Calculated properties

Compound; Symmetry; Theory; Resistivity times mean free path along worst axis [×10⁻¹⁶ Ω m²]
NiAs-type nickel bismuthide; -; DFT-r2SCAN; 11.5
Au3Pd4Zr; I4/mmm, no. 139; DFT-r2SCAN; 28.4